First-principles data

Task: estimate the DFT-PBE result for TiSiCO6 (P2, monoclinic).
Answer: enthalpy of formation -2.14 eV/atom

Task: estimate the LAK result for CaC2-I (I4/mmm) (remark: doubtful: it includes the strain energy of another functional's geometry).
Answer: enthalpy of formation -0.23 eV/atom
Experiment gives it a formation enthalpy of -14.1 kcal/mol (tetragonal).

Task: estimate the MACE-MPA-0 (machine-learned potential) result for GeHfSn2O8 (P-4m2, tetragonal).
Answer: enthalpy of formation -1.98 eV/atom

Q: What does PET-OMAD-S+D3(BJ) (machine-learned potential) give for a sheet of SbAsI6 (R3) (1 layer)?
A: The enthalpy of formation is -0.51 eV/atom.

Task: estimate the DFT (LDA) result for In8Al2P6Sb3As (Pm, monoclinic).
Answer: enthalpy of formation -0.16 eV/atom

Task: estimate the RPBE result for HfGe2Si3N8 (Pm) (remark: doubtful: it includes the strain energy of another functional's geometry).
Answer: enthalpy of formation -0.54 eV/atom

Q: What does PET-OMat-S (machine-learned potential) give for NbCrAlC (P-6m2)?
A: The enthalpy of formation is -0.31 eV/atom.

Task: estimate the DFT-r2SCAN result for Ga4TeSe3 (P3m1) (remark: doubtful: it includes the strain energy of another functional's geometry).
Answer: enthalpy of formation -0.61 eV/atom